First-principles data

With LAK on r2SCAN geometries, we obtain for an O atom (bonded to 1 In, 1 Ga and 1 Zn at 1.83 to 2.17 Å) in amorphous In-Ga-Zn-O (In:Ga:Zn = 2:1:1) (undefected host, quenched structure no. 7) (remark: such values missed their lab check; a learned potential made the glass) a NQCC C_Q for ¹⁷O of 4.67 MHz.
With HSE06 on r2SCAN geometries, we obtain for the deformation-type intrinsic stacking fault (I2) on (0001) in AlN (P6₃mc, no. 186) (normal strain of +3% across the plane (positive = tensile), σ⊥ held at the resulting value and its work included) (remark: not checked against measurements) a fault energy per unit area of 163 mJ/m².
With HSE06 on r2SCAN geometries, we obtain for a Ga atom (bonded to 4 O; 3.51 Å from the defect) at an O vacancy (charge +2; the missing O was bonded to 1 In and 2 Ga; nearest metals In at 2.3 Å, Ga at 2.5 Å, Zn at 2.9 Å, Ga at 3.1 Å and Ga at 3.5 Å) in amorphous InGaZnO₄ with a low mass density of 5.53 g cm⁻³ (remark: such values missed their lab check; a learned potential made the glass) a ⁷¹Ga quadrupolar coupling constant C_Q of 12.7 MHz.
With harmonic transition-state theory on optB88-vdW//rev-vdW-DF2, we obtain for the loss of one H atom from adsorbed CH₃CH₂OH to the Mo(110) surface, leaving CH₃CH₂O* and H* (remark: the same calculation in rev-vdW-DF2 missed its lab check on barriers) a base-10 logarithm of the forward reaction rate constant in s⁻¹ at 200 °C of 11.7, a base-10 logarithm of the forward reaction rate constant in s⁻¹ at 300 °C of 12.0, a base-10 logarithm of the forward reaction rate constant in s⁻¹ at 400 °C of 12.1, a 300 °C reverse rate constant per site at unit coverages, log10(k/s⁻¹) of -2.8 and a reactive sticking coefficient at 300 °C (log10) of 0.0.